Ti4CrC5 (R-3m) by r2SCAN => maximum local spin magnetic moment μ_spin within a sphere 1.75 μ_B
Ti3Ni (Pm-3n, no. 223) by r2SCAN => maximum local spin magnetic moment μ_spin within a sphere 0.37 μ_B, energy difference E_non-AM − E_AM between the most stable non-altermagnetic and altermagnetic orders -2.7 meV per magnetic atom
CaMnPH (P4/nmm) by r2SCAN => maximum local spin magnetic moment μ_spin within a sphere 3.58 μ_B
Ag4MnSb2S6 (P21/c) by r2SCAN => maximum local spin magnetic moment μ_spin within a sphere 4.37 μ_B, average spin splitting within 1 eV below the valence band maximum 0.028 eV, average spin splitting within 1 eV above the conduction band minimum 0.036 eV, energy difference E_non-AM − E_AM between the most stable non-altermagnetic and altermagnetic orders 0.1 meV per magnetic atom